Computed values

Formula & Space group & System & Method & Remark & Result \\
\hline
Ag2CdO4 & I41/a & C at the O position (C_O) & HSE06 & - & donor level (+1/0) above E_v 1.51 eV; donor ionization energy (+1/0) 0.64 eV; acceptor ionization energy (0/-1) 1.85 eV; acceptor level (0/-1) below E_c 0.30 eV \\
Sr4O(SeO3)Se2 & Pm & O vacancy (V_O), site 1a at 0.88 0 0.59 & r²SCAN with HSE06 band edges & further charges may be stable & zero-phonon line for hole capture in charge state -2 1.93 eV; structural relaxation energy after a defect of charge -2 captures a hole 0.95 eV; average phonon energy for hole capture in charge state -2 19 meV; Huang–Rhys factor S (lower bound, hole capture, q = -2) 50.1; classical barrier height E_b for nonradiative h⁺ capture at q = -2 0.26 eV; emission maximum assuming radiative hole capture by a center of charge -2 0.99 eV \\